At the r²SCAN level, LaIrIn5 (P4/mmm) shows a volume of 24.2 Å³/atom.